DFT results

Formula  System  Functional  Shortest non-bonded adsorbate H to surface Si distance [Å]
SiMe3(NHSiMe3) adsorbed on Si(110), with one H on each top Si atom  coverage 0.80 per nm², intact  r2SCAN+rVV10  3.10